First-principles data

PBEsol, with HSE06's band energies predicts that InScO₃ (space group R-3, #148) has a μ(m*_DOS/m0)^(3/2) for electrons of 49 cm² V⁻¹ s⁻¹, a p-type weighted mobility μp(md*/m0)^(3/2) of 160 cm² V⁻¹ s⁻¹, an ab-plane hole mobility μh for tetragonal, trigonal or hexagonal symmetry of 7 cm² V⁻¹ s⁻¹, an electron mobility μn parallel to c (tetragonal, trigonal or hexagonal symmetry) of 170 cm² V⁻¹ s⁻¹ and an ambipolar mobility of 12.7 cm² V⁻¹ s⁻¹.
PBEsol, with HSE06's band energies predicts that yttrium oxyselenide (Y₂O₂Se) (space group P-3m1, #164) has a μ(m*_DOS/m0)^(3/2) for electrons of 51 cm² V⁻¹ s⁻¹, a p-type weighted mobility μp(md*/m0)^(3/2) of 30 cm² V⁻¹ s⁻¹, an ab-plane hole mobility μh for tetragonal, trigonal or hexagonal symmetry of 45 cm² V⁻¹ s⁻¹, an electron mobility μn parallel to c (tetragonal, trigonal or hexagonal symmetry) of 46 cm² V⁻¹ s⁻¹ and an ambipolar mobility of 39.3 cm² V⁻¹ s⁻¹.
PBEsol, with HSE06's band energies gives Zn₃MgTe₄ (space group I-42m, #121) a μ(m*_DOS/m0)^(3/2) for electrons of 42 cm² V⁻¹ s⁻¹ and an electron mobility μn parallel to c (tetragonal, trigonal or hexagonal symmetry) of 810 cm² V⁻¹ s⁻¹.
PBEsol, with HSE06's band energies predicts that InScN₂ (space group P-4m2, #115) has a μ(m*_DOS/m0)^(3/2) for electrons of 120 cm² V⁻¹ s⁻¹ and an electron mobility μn parallel to c (tetragonal, trigonal or hexagonal symmetry) of 580 cm² V⁻¹ s⁻¹.
PBEsol, with HSE06's band energies gives Ag₂BaO₂ (space group I4₁/amd, #141) a μ(m*_DOS/m0)^(3/2) for electrons of 21 cm² V⁻¹ s⁻¹, a p-type weighted mobility μp(md*/m0)^(3/2) of 11 cm² V⁻¹ s⁻¹, an ab-plane hole mobility μh for tetragonal, trigonal or hexagonal symmetry of 6 cm² V⁻¹ s⁻¹, an electron mobility μn parallel to c (tetragonal, trigonal or hexagonal symmetry) of 27 cm² V⁻¹ s⁻¹ and an ambipolar mobility of 9.2 cm² V⁻¹ s⁻¹.
PBEsol, with HSE06's band energies predicts that BaAgP (space group P63/mmc) has a μ(m*_DOS/m0)^(3/2) for electrons of 110 cm² V⁻¹ s⁻¹, an electron mobility μn parallel to c (tetragonal, trigonal or hexagonal symmetry) of 46 cm² V⁻¹ s⁻¹ and an electron valley factor of 3.0.
PBEsol, with HSE06's band energies predicts that Al₄C₂SeS (space group I-4, #82) has a μ(m*_DOS/m0)^(3/2) for electrons of 93 cm² V⁻¹ s⁻¹, a p-type weighted mobility μp(md*/m0)^(3/2) of 85 cm² V⁻¹ s⁻¹, an ab-plane hole mobility μh for tetragonal, trigonal or hexagonal symmetry of 73 cm² V⁻¹ s⁻¹, an electron mobility μn parallel to c (tetragonal, trigonal or hexagonal symmetry) of 360 cm² V⁻¹ s⁻¹ and an ambipolar mobility of 120 cm² V⁻¹ s⁻¹.
PBEsol, with HSE06's band energies predicts that WLi₂S₄ (space group I-42m, #121) has a μ(m*_DOS/m0)^(3/2) for electrons of 42 cm² V⁻¹ s⁻¹ and an electron mobility μn parallel to c (tetragonal, trigonal or hexagonal symmetry) of 67 cm² V⁻¹ s⁻¹.